DFT results

When a chalcopyrite CuAlTe2(110)/cubic CdSe(110) junction is calculated with r2SCAN+rVV10, the work of separation is 1.00 J m-2, the d_min across the interface is 2.40 Å and the interfacial dipole step Δ_dip is 0.07 eV.
When the In0.875Al0.125P/InAs0.375P0.625 interface grown on InP(001) is calculated with HSE06 + spin-orbit coupling, the conduction band discontinuity ΔEc (positive if higher in InAs0.375P0.625) is -0.342 eV, the valence band discontinuity ΔEv (positive if higher in In0.875Al0.125P) is -0.275 eV, the calculated band gap Eg of In0.875Al0.125P is 1.573 eV and the calculated band gap Eg of InAs0.375P0.625 is 0.956 eV.
We ran r2SCAN+rVV10 on an orthorhombic Sr3P4(010)/orthorhombic GeS(100) junction and found that its work of separation is 0.65 J m-2, its minimum atom–atom distance between film and substrate is 2.52 Å and its interface dipole (ID) is -1.51 eV.
When In substituting for Si at the NiSi2(001)/Si(001) interface (sheet concentration of 1.69×10¹⁴ atoms/cm²) is calculated with r2SCAN (remark: an idealized interface; this method failed its lab check), the solute segregation energy ΔE_seg referenced to a bulk-like site in Si is -0.73 eV, the segregation energy from bulk NiSi2 is -0.21 eV, the partitioning energy (bulk NiSi2 minus bulk Si) is -0.53 eV and the ΔΦBn (doped − undoped) is -0.05 eV.
When rock-salt NdS(100) on a cubic CdSe(100) substrate is calculated with r2SCAN+rVV10 with HSE06 band edges (remark: this method failed a lab check: a barrier's change between two metals on one substrate; 4f levels left out), the electron barrier height is -0.47 eV and the hole barrier height is 1.86 eV.
When Hf2Ga on InAlAs2(001) is calculated with r2SCAN, the interfacial energy per unit area (γ_int) is 0.12 J m-2.
When the a-InYO3–GaN interface is calculated with r2SCAN with hybrid band edges (remark: a learned potential made the glass; this method failed a lab check: barrier for electrons), the conduction-edge offset (InYO3 relative to GaN) is -0.665 eV.
We ran r2SCAN+rVV10 on an antifluorite Ir2P(110)/cubic ZnS(110) junction and found that its minimum atom–atom distance between film and substrate is 2.31 Å and its interface dipole (ID) is 0.05 eV.
We ran r2SCAN with HSE06 band edges on the CaGe/ZnO(10-10) interface (remark: this method failed its lab check) and found that its electron barrier height is -0.26 eV and its hole barrier height is 2.76 eV.
When β-Ta2N(10-10) on a monoclinic ZrS3(001) substrate is calculated with r2SCAN+rVV10 with HSE06 band edges (remark: this method failed a lab check: a barrier's change between two metals on one substrate), the electron barrier height is 0.20 eV and the hole barrier height is 1.77 eV.
We ran HSE06 + spin-orbit coupling on the In0.375Al0.375Ga0.25As/In0.3125Al0.6875As interface grown on In0.3125Al0.6875As(001) and found that its conduction band discontinuity ΔEc (positive if higher in In0.3125Al0.6875As) is 0.400 eV, its valence band discontinuity ΔEv (positive if higher in In0.375Al0.375Ga0.25As) is 0.171 eV, its calculated band gap Eg of In0.375Al0.375Ga0.25As is 1.311 eV and its calculated band gap Eg of In0.3125Al0.6875As is 1.883 eV.
When a-HfO2 with a largely disordered PtY overlayer, with 7 interfacial O atoms per nm² is calculated with r2SCAN (remark: a learned potential made the glass; this method failed its lab check), the Φm,eff is 3.941 eV.
We ran r2SCAN+rVV10 on a cubic YZn(111)/rhombohedral ZnTiO3(0001) junction (remark: this method failed a lab check: work of separation) and found that its work of separation is 3.14 J m-2.
When Mo(110) bonded to Al-ended Ti3AlC2(0001) is calculated with r2SCAN+rVV10, the work of separation is 4.16 J m-2, the work of adhesion (lesser of the work of separation and twice the metal surface energy) is 4.16 J m-2, the contact angle (CA) is 76 deg and the interfacial separation is 2.19 Å.
We ran r2SCAN with HSE06 band edges on YCu5 on AlGaN2(0001) (remark: this method failed its lab check) and found that its electron barrier height is 1.76 eV and its hole barrier height is 2.43 eV.
When cubic ZnS(110) covered by cubic GaP(110) is calculated with r2SCAN+rVV10 with HSE06 band edges (remark: this method missed its lab check), the conduction band discontinuity ΔEc (positive if higher in GaP) is -0.06 eV.
We ran r2SCAN+rVV10 with dielectric-dependent hybrid r2SCAN band edges on cubic InP(110) covered by cubic CuBr(110) (remark: not checked against measurements) and found that its valence band discontinuity ΔEv (positive if higher in CuBr) is -0.25 eV and its conduction band discontinuity ΔEc (positive if higher in CuBr) is 0.89 eV.
We ran r2SCAN on the NiZn/AlN(000-1) interface and found that its interfacial energy per unit area (γ_int) is 2.00 J m-2.
When hexagonal ZrB2(0001) on a monoclinic V2O5(001) substrate is calculated with r2SCAN+rVV10 with HSE06 band edges (remark: this method failed a lab check: a barrier's change between two metals on one substrate), the electron barrier height is 0.23 eV and the hole barrier height is 2.60 eV.
When rhombohedral LaCuO3(10-14) on a cubic SiC2N4(110) substrate is calculated with r2SCAN+rVV10 with HSE06 band edges (remark: this method failed a lab check: a barrier's change between two metals on one substrate), the electron barrier height is 4.18 eV and the hole barrier height is 1.38 eV.
When a WC-type ZrTe(10-10)/orthorhombic SiS2(010) junction is calculated with r2SCAN+rVV10 (remark: this method failed a lab check: work of separation), the work of separation is 0.29 J m-2.
When Pnnm Pd2B(110) on P-4m2 AlGaAs2(100) [zincblende (110)] is calculated with r2SCAN+rVV10, the minimum atom–atom distance between film and substrate is 2.46 Å and the interface dipole (ID) is -0.18 eV.
When a hexagonal MoSe2(0001)/orthorhombic SiS2(010) junction is calculated with r2SCAN+rVV10, the work of separation is 0.21 J m-2, the minimum atom–atom distance between film and substrate is 3.64 Å and the interface dipole (ID) is 0.10 eV.
We ran r2SCAN with HSE06 band edges on ZrGe2 on AlN(000-1) (remark: this method failed its lab check) and found that its electron barrier height is 2.29 eV and its hole barrier height is 3.32 eV.